{"compound": "hydroxylated (101) face of α-cristobalite SiO2 with 4.9 OH nm⁻² present as single silanols", "system": "band of the Si-O stretch of OH bonded to Si (mixed with the bend of OH bonded to Si; motion of the slab's own bonds; 6 modes per cell) at the reacting site before the step Mo(CO)6 → Mo(CO)5* + CO, 1.6 nm² per periodic cell", "method": "PBEsol", "remark": "not checked against measurements; rough, from few k-points", "IR band intensity per simulation cell (sum over both field directions parallel to the surface) [km/mol]": 750}
{"compound": "otherwise H-covered Si(110)", "system": "band of the bend of SiH bonded to three Si (4 modes per cell) at the reacting site after the step Br* + H* → HBr(g) (at two bonded surface atoms (Ge-Br and Ge-H)), 1.3 nm² cell", "method": "PBEsol", "remark": "not checked against measurements; the product may have lower forms", "IR band intensity per simulation cell (electric field along the surface normal) [km/mol]": 1.5}